Computed values

Compound; Symmetry; System; Theory; Result
hexagonal Zn4Ga4Mo3O16; #186; -; r2SCAN with independent particles and HSE06's gap, at long wavelengths; "long-wave birefringence by independent particles 0.260; long-wave refractive index by independent particles 2.28"
hexagonal ScBe5; #191; -; isotropic Eliashberg theory in PBEsol; superconducting temperature by isotropic Eliashberg theory 0.0 K
Rb2CaAu2H2; I4/mmm; -; r2SCAN; volume 27.0 Å³/atom
cubic LiMgAuIn; #216; wavelength: 633, thickness: 10; PBEsol; "yellowness b* -13; chroma C* 18; share of sunlight that a flat surface absorbs 33 %; share of daylight that a film 10 nm thick passes 28 %; width of the hyperbolic range of photon energy 0.00 eV"
rhombohedral Pd3TlInSe2; #166; -; PBEsol; "logarithmic mean energy of the phonons that couple 7.8 meV; London penetration depth without defects 79 nm; coherence length without defects 1743 nm; product of λ and the phonons' mean square energy 61 meV²"
tetragonal Ac2Hg2TlGa5; #115; -; PBEsol; net moment 0.00 μB/atom
trigonal BaCd2P2; #164; temperature: 300; Boltzmann equation in PET-OMat, on a structure that the potential relaxed and DFT didn't; "mean lattice thermal conductivity at 300 K by the Boltzmann equation in a learned potential 3.55 W/(m K); lattice thermal conductivity in its best direction at 300 K by the Boltzmann equation in a learned potential 3.76 W/(m K); lattice thermal conductivity in its worst direction at 300 K by the Boltzmann equation in a learned potential 3.13 W/(m K); ratio of the best direction's lattice thermal conductivity to the worst's at 300 K by the Boltzmann equation in a learned potential 1.20; mean lattice thermal conductivity with one isotope of each element at 300 K by the Boltzmann equation in a learned potential 3.64 W/(m K); mean width of the phonons, as a share of their frequency, at 300 K by the Boltzmann equation in a learned potential 1.8 %"
monoclinic Sc2Ta4O2Se11; #12; -; r2SCAN+rVV10; "density 6.40 g/cm³; energy above competing phases 124 meV/atom; cohesive energy 5.43 eV/atom"
orthorhombic LaWN3; #33; temperature: 300; Boltzmann equation in PET-MAD, on a structure that the potential relaxed and DFT didn't; "mean lattice thermal conductivity at 300 K by the Boltzmann equation in a learned potential 3.68 W/(m K); lattice thermal conductivity in its best direction at 300 K by the Boltzmann equation in a learned potential 4.24 W/(m K); lattice thermal conductivity in its worst direction at 300 K by the Boltzmann equation in a learned potential 2.58 W/(m K); ratio of the best direction's lattice thermal conductivity to the worst's at 300 K by the Boltzmann equation in a learned potential 1.64; mean lattice thermal conductivity with one isotope of each element at 300 K by the Boltzmann equation in a learned potential 3.69 W/(m K); mean width of the phonons, as a share of their frequency, at 300 K by the Boltzmann equation in a learned potential 2.9 %"
cubic ThSe; #225; -; r2SCAN, intrinsic part, bands filled at 300 K; "spin Hall conductivity in r2SCAN -267 ħ/e S/cm; spin Hall conductivity in r2SCAN with the spin along its own flow 0 ħ/e S/cm"
monoclinic Cd3HfCl6; #12; -; rev-vdW-DF2; energy of formation -1.34 eV/atom
tetragonal Cs2SbI5; #123; -; r2SCAN; "density 3.97 g/cm³; energy above competing phases 41 meV/atom; cohesive energy 2.37 eV/atom"